PBE+D2 predicts that β-quartz O2Si (remark: doubtful: it includes the strain energy of another functional's geometry) has an energy relative to the P1 structure of -44.01 meV/atom.